HSE12 run on rutile VO2 in P42/mnm, Br substituting for O, 1 in 16 finished: total spin moment per cell = 9 Bohr magnetons, largest atomic spin magnetic moment = 1.172 Bohr magnetons